DFT results

| compound | space group | theory | bulk modulus [GPa] |
|---|---|---|---|
| Ti3NbAl2C2 | P3m1 | r2SCAN meta-GGA | 157 |
| orthorhombic YNiGe₃ | Cmmm, orthorhombic | r2SCAN meta-GGA | 107 |
| tetragonal Er₅Au₂Bi | I4/mcm, tetragonal | r2SCAN meta-GGA | 70 |
| tetragonal BaIrSn₂Ge | I4mm, tetragonal | r2SCAN meta-GGA | 72 |
| orthorhombic Nb₂SiS₁₀ | P2₁2₁2, orthorhombic | r2SCAN+rVV10 | 17 |
| triclinic Pr₆RuBr₁₀ | P-1, triclinic | r2SCAN+rVV10 | 19 |
| monoclinic Sr₂ZrVO₆ | P2₁/c, monoclinic | r2SCAN+U | 172 |
| Sr2YSbO6 | P21/c | r2SCAN meta-GGA | 145 |